Calculated properties

compound, space group, case, method, theoretical energy band gap [eV]
LaO2(100) slab, "Immm, No. 71", t_film = 11.1 Å, r2SCAN+rVV10, 1.66